Simulation summary

wolframite-type scandium orthotantalate in P2/c, no. 13, element: Li | HSE06 | mean binding energy of Li in the voids: 0.18 eV | mean voltage on filling with Li: 0.18 V | swelling on filling with Li: 6.7 % | computed band gap once filled with Li: 1.45 eV